Formula; System; Theory; e²qQ/h for ¹¹B [MHz]; Asymmetry parameter of the electric-field-gradient (EFG) tensor; net unpaired spin inside the atomic Voronoi polyhedron [electrons]; s-orbital spin population in the atom's PAW sphere [electrons]; l = 1 component of the spin population in the atom's PAW sphere [electrons]
h-BN; antisite B on the N sublattice neighboring a N vacancy, at the measured lattice, charge 0, spin 1/2, about Cs symmetry, nucleus: B with 2 N at 1.43 to 1.44 Å and 1 B at 1.58 Å, 1.58 Å from the atom with the most spin; HSE06 hybrid DFT; 4.68; 0.62; 0.052; -0.002; 0.013